DFT results

compound	space group	case	theory	remark	result
tungsten disilicide	I4/mmm	rhodium incorporated on the silicon sublattice	r²SCAN	-	q$_{Bader}$(Rh) -0.87 e; local magnetic moment on Rh 0 μB; defect relaxation volume 4.9 Å3; d$_{min}$(Rh-Si) 2.47 Å; d$_{min}$(Rh-W) 2.67 Å
additional rhodium atom in the amorphous Hf$_{2}$Si$_{2}$O$_{5}$N$_{2}$ matrix	-	charge state +1, averaged over cells	r²SCAN	a learned potential made the glass	Bader charge of Rh at the transition state of migration 0.42 e; net spin moment at the migration saddle point 0.0 μB; minimum Rh–neighbour separation at the saddle point of the migration path 2.04 Å; host strain energy at the saddle point of the hop 1.18 eV
pristine rhodium (111) substrate	-	surface Rh atom (bonded to 9 Rh, and to C of the adsorbate; 0.1 Å above the adsorbate-free surface's top heavy atom) beside the adsorbed product of the step SiMe3* → SiMe2* + Me* (earlier: SiMe3(NMe2) dissociates at its bond to NMe2), coverage = 1.01/nm2	r2SCAN on r2SCAN+rVV10 geometries	the product may have lower forms	Q$_{Bader}$ of Rh (ground state) 0.06 e; Rh Bader charge (core-hole state, incl. hole charge) -0.08 e